First-principles data

Task: estimate the WC result for ordered Ga0.5Al0.5N [P3m1] (-3% biaxial strain in the (0001) plane).
Answer: calculated band gap 2.91 eV

Q: What does GGA-PBEsol give for Pd3Nb2Se8 [Pbam] (+2% biaxial strain in the (001) plane)?
A: The calculated band gap is 0.49 eV.

Q: What does GGA-PBEsol give for ordered Ge0.25Si0.75O2 [P2/m]?
A: The calculated band gap is 3.84 eV.

Q: What does LAK give for Z-phase NbCrN?
A: The calculated band gap is 0.00 eV.

Task: estimate the MS2 result for YPtZn [I4mm] (+2.25% shear strain between [001] and [100]).
Answer: calculated band gap 0.00 eV

Q: What does HSE06 give for NaCl-type iron mononitride (on the lattice of VN)?
A: The calculated band gap is 0.00 eV.

Q: What does LAK give for zirconium silicate [F-43m]?
A: The calculated band gap is 4.96 eV.
Experiment gives ZrSiO4 (body-centred tetragonal, I41/amd) a band gap of 6.5 eV (approximate experimental value).

Task: estimate the GGA-PBE result for Ga7P6As [Imm2] (+2% uniaxial strain along [100], other dimensions held).
Answer: calculated band gap 1.15 eV